When NaLiMgZrSe$_{4}$ in P2/m is calculated with WC (remark: doubtful: it includes the strain energy of another functional's geometry), the ΔH$_{mix}$ relative to Na$_{2}$MgZrSe$_{4}$ (P2/m) and Li$_{2}$MgZrSe$_{4}$ (P2/m) is 19.05 meV/atom.